Simulation summary

compound, symmetry, case, method, remark, result
Sr2GeO4, I4/mmm, "neutral H interstitial, 35-atom cell, from the pure elements", PET-OMat-S (machine-learned potential), -, ΔE_f 1.0 eV
Cd3 Se1 Te3 Zn1, "Cm, No. 8", -, PET-OMat-S (machine-learned potential), -, B_0 38 GPa
C1 Mo2, -, "film, in (11-20) orientation,, thickness ~10 Å, W replacing the outermost Mo atoms", DFT (PBEsol), -, mean nearest-neighbour distance 2.066 Å; vertical distance between the top and bottom atoms 9.003 Å; substituent–host nearest-neighbor distance in the film 1.994 Å
Cd1 Ga2 Se2 Te2, "C2, No. 5", "As dopant on a Te site, sublattice concentration 1/10", hybrid DFT (HSE06), -, cell parameter a 8.348 Å; unit cell dimension b 11.31 Å; c 5.974 Å; average of the 3 shortest interatomic distances from the doping site 2.513 Å; ΔV/V (per-atom volumes) -0.518 %
L12 PtNi3, Pm-3m, "Bi substituting for Ni, 1 in 24", PET-OMat-S (machine-learned potential), -, substitution energy E_sub 1.3 eV
Mg3 Os6 Ta2 Ti1, "Cmmm, No. 65", -, vdW-DF-cx, -, V/N 15 Å³/atom
YNi4GaAl2, R-3m, "(11-20) surface, 10.0 Å film", DFT-LDA, -, E_vac − E_F 4.5 eV
O6 Ta2 Zn1(1 0 0) surface, "Imm2, No. 44", 11.3 Å thick layer, MACE-MPA-0 (machine-learned potential), -, surface energy σ 0.8 J/m²
TaNbMoAl9, Fmm2, "Ge substituting for Al (next to 8 Al, 2 Nb and 2 Ta), 1 in 27", hybrid DFT (HSE06), -, density of states within about 0.4 eV of the Fermi energy 0.301 states/eV per atom
CrCo2, P21/m, -, DFT (PBEsol), -, V/N 10 Å³/atom
Ca5Mg, P4/mmm, -, DFT (PBEsol), without LO-TO splitting, ω_max(Γ) 196 cm⁻¹
Au2 Cu1 Ti1(1 1 0) surface, "P4/mmm, No. 123", 8.4 Å thick layer, hybrid DFT (HSE06), -, density of states within about 0.2 eV of the Fermi energy 0.421 states/eV per atom; spin polarization P close to the Fermi level 18.92 %; highest spin moment of any atom 1.171 Bohr magnetons